compound	space group	system	experiment	functional	remark	result
tetragonal YRu$_4$P$_2$	P4$_2$/mnm, no. 136	Cu-on-Ru substitution (Cu$_{Ru}$), 1 in 16	-	r2SCAN	-	a-axis length 7.433 Å; unit cell dimension c 3.754 Å; average distance from the impurity site to the 9 nearest atoms 2.590 Å; ΔV/V (per-atom volumes) -0.421 %
tetragonal TaNbMoMn	P4mm, no. 99	Cr-on-Mn substitution (Cr$_{Mn}$), 1 in 8	-	r2SCAN	-	D(E) averaged from about 0.4 eV below to about 0.4 eV above E$_F$ 0.643 states/eV per atom
Fr2PdSb	Amm2	-	-	r2SCAN	-	D(E) averaged from about 0.4 eV below to about 0.4 eV above E$_F$ 0.637 states/eV per atom
monoclinic GaAl$_4$P$_4$As(010) slab	Cm, no. 8	5.8 Å film	-	r2SCAN	-	surface energy γ 1.03 J/m²
NbIr3	P63/mmc	-	-	HSEsol	-	D(E) averaged from about 0.2 eV below to about 0.2 eV above E$_F$ 0.279 states/eV per atom
rhombohedral BaSrCuGe	R3m, no. 160	-	-	PBEsol	-	lowest Γ-point phonon frequency excluding acoustic modes (imaginary reported as negative) 64.79 cm-1
MnP-type palladium monosilicide	Pnma, no. 62	-	formation enthalpy -57.8 kJ/mol	AM05	doubtful: it includes the strain energy of another functional's geometry	heat of formation -0.64 eV atom⁻¹
pyrite-type zinc peroxide(001) slab	-	7.3 Å film	-	HSE12	-	electron affinity χ 2.02 eV
Mg4Sc3Ag	P4/mmm	(110) surface, 12.3 Å film	-	HISS	-	calculated E$_g$ 0.00 eV
YbPd2	Fd-3m	-	-	r2SCAN	doubtful: two programs disagree under PBEsol	mean NN distance 2.830 Å; a-axis length 7.569 Å; average distance between Pd and its 6 nearest neighbours 2.676 Å
tetragonal Ba$_5$SrLa$_2$In$_8$	I4/mmm, no. 139	-	-	WC	-	D(E) averaged from about 0.4 eV below to about 0.4 eV above E$_F$ 0.728 states/eV per atom
tetragonal FeCo$_5$Ni$_2$	I4/mmm, no. 139	-	-	r2SCAN	-	net spin moment 1.67 μ_B/atom
monoclinic In$_3$Ga$_2$P$_2$Sb$_3$	C2, no. 5	neutral P-on-Sb antisite (P$_{Sb}$) (site 1 of 2), 30-atom cell, from the pure elements	-	HSE06	doubtful: it includes the strain energy of another functional's geometry	defect formation enthalpy ΔH$_f$ -0.08 eV
monoclinic LaPd$_2$F$_8$	C2/m, no. 12	-	-	r2SCAN	-	a-axis length 7.957 Å; unit-cell edge length b 7.817 Å; unit cell dimension c 5.763 Å
rhombohedral CoHfF$_6$	R$\bar{3}$, no. 148	neutral vacant Co site (Va$_{Co}$), 32-atom cell	-	PBEsol	-	net μ$_{spin}$ per cell 11 Bohr magnetons; maximum site-projected spin moment 2.949 Bohr magnetons
Mg2YPd5	I4/mmm	Pb substituting for Mg, 1 in 8	-	HSE06	doubtful: it includes the strain energy of another functional's geometry	energy of substitution 0.89 eV
tetragonal Cr$_3$B$_2$(101) slab	P4/mbm, no. 127	7.6 Å film	-	r2SCAN	doubtful: the cells may be in different spin or electronic states, so their differences needn't come from the stated change	workfunction 4.18 eV
tetragonal CrFe$_2$Rh	I4/mmm, no. 139	-	-	PBEsol	doubtful	net spin moment 0.60 μ_B/atom
tetragonal ordered Sn$_{0.5}$Ge$_{3.5}$C	I$\bar{4}$m2, no. 119	neutral vacant Ge site (Va$_{Ge}$) (site 2 of 4), 50-atom cell	-	r2SCAN	-	mean radial shift ⟨Δr⟩ of the defect's first neighbours (negative if inward) -0.359 Å; displacement d$_{max}$ of the most displaced host atom 0.496 Å
orthorhombic Ba$_2$MgAg$_3$Zn$_4$	C222, no. 21	-	-	PBEsol	-	D(E) averaged from about 0.4 eV below to about 0.4 eV above E$_F$ 0.562 states/eV per atom
trigonal CoNi$_3$Cu$_2$	P$\bar{3}$m1, no. 164	-	-	HSE12s	-	D(E) averaged from about 0.4 eV below to about 0.4 eV above E$_F$ 0.227 states/eV per atom; spin polarization around the Fermi energy -9.59 %; maximum site-projected spin moment 2.118 Bohr magnetons
cubic antiperovskite Ba$_3$SnO	-	Ge-on-Sn substitution (Ge$_{Sn}$), 1 in 7	-	HSE06	-	calculated gap between the highest occupied and lowest unoccupied levels 0.000 eV
FePt$_4$Pd	-	(101)-cut slab, about 11 Å thick, with Ni for the outermost Pt	-	r2SCAN	-	workfunction 4.53 eV
tetragonal Cs$_2$PdH$_4$	P4$_2$/mnm, no. 136	-	-	BLYP	-	bulk modulus 10 GPa